[PBEsol on HSE06 geometries] monoclinic HfO2 in P21/c, Al on Hf's site next to interstitial Cu, charge +3, spin 1/2, about C1 symmetry, nucleus: Hf with 7 O at 2.02 to 2.21 Å, 2.18 Å from the atom with the most spin: spin-up minus spin-down electron count in the atom's Voronoi cell = -0.008 electrons
[PBEsol on HSE06 geometries] 4H-carborundum in P63mc, #186, vanadium substituting for Si neighboring P substituting for Si, 4H polytype, charge 0, spin 1, on the quasi-cubic site of Si and the quasi-cubic site of Si, about C1 symmetry, nucleus: Si with 4 C at 1.85 to 1.90 Å, 3.09 Å from the atom with the most spin: spin-up minus spin-down electron count in the atom's Voronoi cell = 0.013 electrons